Calculations on the elementary step CH3OH(ads) → CH2OH(ads) + H(ads) on Mo(110) at a toluene precoverage of 1.1 nm⁻² (surface cell area 1.75 nm²) with optB88-vdW//rev-vdW-DF2 (remark: the same calculation in rev-vdW-DF2 missed its lab check on clean surfaces' barriers) yield an activation barrier from the adsorbed reactant of 0.78 eV and a reverse activation barrier from the separately adsorbed products of 1.06 eV.
With RPBE//rev-vdW-DF2, we obtain for decomposition of SiH3CH3* to CH3* + SiH3* on C54-structured TiSi2(111) with Si termination and a precoverage of 10.3 Cl/nm² (surface cell area 1.36 nm²) (remark: the surface itself rearranges; the layer rearranges into a lower form than its reference; the layer has a lower arrangement that the search missed; the barrier may be too high, as the path starts above the reactants' lowest state; counts from the reactant's rearranged layer; the top may be too high, as its layer is in a higher form than the reactant's; may include a further rebuilding of the surface; the reactant is unbound in this method, so this means little) an activation barrier from the adsorbed reactant of 4.06 eV.
With RPBE//rev-vdW-DF2, we obtain for the reaction Ru(Me-amd)2(CO)2* → Ru(Me-amd)2(CO)* + CO* on Ru(10-15) precovered with 5.9 NH per nm² (1.69 nm² cell, Me-amd: N,N'-dimethylacetamidinate) (remark: the layer rearranges into a higher form than its reference, and a lower one may exist; the search may have missed a lower arrangement of the layer; the reactant is unbound in this method, so this means little) an activation barrier from the adsorbed reactant of 0.35 eV.
With rev-vdW-DF2, we obtain for the reaction Rh(hfac)(CO)2* → Rh(CO)2* + hfac* on Rh(211) precovered with 5.6 Al per nm² (1.78 nm² cell, hfac: hexafluoroacetylacetonate) (remark: this method missed its lab check on clean surfaces' barriers; it may split as it lands; DFT didn't follow the whole path) an activation barrier from the adsorbed reactant of 2.01 eV.